Simulation summary

| Formula | Symmetry | System | lab value | Method | Remark | Result |
|---|---|---|---|---|---|---|
| MnFePtNi5 | P4/mmm, tetragonal | - | - | optB88-vdW | - | DOS within ~0.2 eV of E_F 0.767 states/eV per atom; spin polarisation in the vicinity of the Fermi level -34.31 %; maximum spin magnetic moment on a single atom 3.164 μB |
| Ti4TaN5 | Immm, orthorhombic | - | - | vdW-DF2 | - | atomic volume 10 Å^3/atom |
| Rb2CaH4 | I4/mmm, tetragonal | -2% equibiaxial strain in (110) | - | DFT-PBEsol | - | effective mass of electrons 0.75 m_0 |
| hexagonal close-packed La | - | - | La (phase not stated): density 6200 kg/m³ (polycrystal, 100 K) | DFT-PBE | - | volumetric mass density 6.126 g/cm3; mean nearest-neighbour (NN) spacing 3.750 Å; unit-cell edge length a 3.775 Å; lattice parameter c 6.103 Å; avg. NN distance at the La site (12 neighbors) 3.762 Å |
| HfVSe2Te2 | - | freestanding sheet, uniaxially strained by +2% along a shortest lattice vector, transverse dimensions unchanged | - | DFT-PBEsol | - | net magnetic moment μ 0.2 μ_B/atom |
| ordered PtGe0.5Si0.5 | Pmn2_1, orthorhombic | +1.5% axial strain in the [010] direction | - | DFT-PBEsol | - | unit-cell edge length a 3.598 Å; lattice parameter b 5.791 Å; lattice parameter c 5.985 Å; volumetric mass density 13.07 g/cm3; mean nearest-neighbour (NN) spacing 2.466 Å; shortest center-to-vertex distance in the Ge coordination polyhedron 2.507 Å |
| zinc-blende SiC | - | -3% axial strain in the [110] direction | - | SevenNet-l3i5 (machine-learned potential) | - | wavenumber of the lowest-lying optical phonon at the Brillouin zone centre (negative if imaginary) 702.2 cm⁻¹ |
| WGeSi | C2/m, monoclinic | - | - | BLYP | doubtful | DOS within ~0.2 eV of E_F 0.167 states/eV per atom |
| HfZr3Se8 | P-43m | - | - | DFT-PBEsol | - | effective mass of electrons 0.21 m_0 |
| Fe2Si3 | P-4c2, tetragonal | - | - | DFT-PBEsol | doubtful: the gap is so narrow that the bands may be inverted | effective mass of electrons 2.03 m_0 |
| MgPb | Pmma, orthorhombic | - | - | DFT-PBE | - | atomic volume 27 Å^3/atom |
| GaBNP | R3m, rhombohedral | - | - | PBE+D3 | - | calculated band gap 0.7 eV |
| Ta6AuCu | Pm-3, cubic | - | - | EAM (force field) | - | wavenumber of the lowest-lying optical phonon at the Brillouin zone centre (negative if imaginary) 56.98 cm⁻¹ |
| GeGa2Te4 | I-4m2, tetragonal | - | - | PET-MAD-S 1.6 (machine-learned potential) | - | formation enthalpy -0.1 eV/atom |
| HfSi5C5Sn | P3m1 | - | - | DFT-PBE | doubtful: it includes the strain energy of another functional's geometry | formation enthalpy 0.0 eV/atom |
| BC2N | Pmm2, orthorhombic | -0.75% equibiaxial strain in (100) | - | SevenNet-0+D3(BJ) (machine-learned potential) | - | strain energy per atom 1.786 meV/atom; average in-plane normal stress (+ tensile, − compressive) -6.599 GPa |
| orthorhombic perovskite LaMnO3 | - | +1.6% equibiaxial strain in (001) | - | DFT-r2SCAN | - | longest La bond length in the first coordination shell 2.786 Å; out-of-plane strain normal to (001) -1.446 % |
| tetragonal PbO | - | - | - | r2SCAN+rVV10 | - | reciprocal of the direction-averaged inverse hole effective mass 2.215 m_0 |
| HfZr2Al2N5 | R-3m | - | - | vdW-DF-cx | - | DOS within ~0.2 eV of E_F 0.233 states/eV per atom |
| wurtzite Si0.5Ge0.5 | P6_3mc, hexagonal | +1.2% equibiaxial strain in (0001) | - | DFT-PBEsol | - | calculated smallest direct gap 0.179 eV |
| SrSnO3 | Imma, orthorhombic | under biaxial strain of +1.5% in the (001) plane, other dimensions fixed | - | MACE-MPA-0+D3(BJ) (machine-learned potential) | - | strain energy per atom 5.971 meV/atom; average in-plane normal stress (+ tensile, − compressive) 4.556 GPa |
| Pb2CaMoO6 | Fm-3m, cubic | - | - | DFT-r2SCAN | doubtful | reciprocal of the direction-averaged inverse hole effective mass 1.924 m_0 |
| Hf2ZrSe6 | P-3m1, trigonal | - | - | HSE06@PBE | - | calculated smallest direct gap 2.009 eV |
| ordered Ta2.5Nb0.5Sb | P-4m2, tetragonal | +2% equibiaxial strain in (001) | - | DFT-PBE | - | atomic volume 19 Å^3/atom |